Calculated properties

1. the reaction NH* → H* + N* on Rh(111): RPBE//rev-vdW-DF2 (remark: not checked against measurements) reaction energy with each species adsorbed separately 0.13 eV
2. the reaction CH3C(CH)CH2* + O* → CH2C(CH)CH2* + OH* on Ru(10-15): RPBE//rev-vdW-DF2 (remark: not checked against measurements) reaction energy with each species adsorbed separately -0.03 eV